{"compound": "chalcopyrite InGaP2", "experimental value": "InGaP2 (phase not stated): band gap = 1.83 eV (p-type)", "method": "DFT-PBEsol", "calculated energy band gap [eV]": 1.10}
{"compound": "Y3Al2InN6", "space_group": "#12", "method": "hybrid DFT (HSE06)", "lowest Γ-point phonon frequency excluding acoustic modes (imaginary reported as negative) [cm-1]": -317.8}
{"compound": "IrRh3", "space_group": "#221", "method": "DFT-PBEsol", "calculated energy band gap [eV]": 0.00}
{"compound": "HfZrS2Se2", "space_group": "#8", "method": "r²SCAN+D3(BJ)", "average volume per atom [Å³/atom]": 23.9}